First-principles data

1. Ga7P2Sb5 in R3m: PET-MAD-S 1.6+D3(BJ) (machine-learned potential) compression modulus 58 GPa
2. LaInAl in P63/mmc: PET-OMat-S (machine-learned potential) compression modulus 53 GPa
3. Y2ScZn3 in P4/mmm: PET-OMAD-S (machine-learned potential) compression modulus 64 GPa
4. CdHg2In3Sb3Te3 in Cm: PBEsol compression modulus 42 GPa
5. Ir5Au in P4/mmm: SG4 compression modulus 336 GPa
6. cadmium diarsenide in I4122: r2SCAN compression modulus 45 GPa
7. AgTeF6 in Fm-3m: vdW-DF-cx compression modulus 46 GPa
8. CuSiPS in R3m: PBEsol compression modulus 100 GPa
9. CaSiSeO6 in P312: HISS+SOC compression modulus 150 GPa
10. Ag2GeSeTe2 in Cmc21: PET-OMat-S (machine-learned potential) compression modulus 41 GPa
11. Nb2MoRu in P4/mmm: PBEsol compression modulus 249 GPa
12. RbNa2BiBr6 in R3: PET-MAD-S 1.6 (machine-learned potential) compression modulus 15 GPa